Simulation summary

PBEsol predicts that In₂Ga₂AlSb₅ (I4̄m2) has a lowest optical phonon at the zone centre (negative if imaginary) of 35.29 cm⁻¹.

SevenNet-l3i5 (machine-learned potential) predicts that HfNb₄N₅ (I4/m) has a lowest optical phonon at the zone centre (negative if imaginary) of 100.6 cm⁻¹.

PBEsol predicts that BaIr₂As₂ (I4/mmm) has a lowest optical phonon at the zone centre (negative if imaginary) of 78.74 cm⁻¹.

PET-OMat-S (machine-learned potential) gives RhCo (P4/mmm) a lowest optical phonon at the zone centre (negative if imaginary) of 180.5 cm⁻¹.